Computed values

Compound & Symmetry & Case & Functional & Result \\
\hline
Hf2Ta2V3C7 & R3m, No. 160 & Ti_V defect (site 3 of 3), 11.1% Ti substitution & DFT (r2SCAN) & lattice constant a 3.117 Å; lattice constant c 52.98 Å; mean distance from the doped site to its 6 nearest neighbours 2.171 Å; change in volume per atom 0.550 % \\
B2 CoFe & Pm-3m, No. 221 & Pb_Fe defect, substituted fraction x = 1/16 & DFT (PBEsol) & lattice constant a 2.828 Å; mean distance from the doped site to its 8 nearest neighbours 2.563 Å; change in volume per atom 2.806 % \\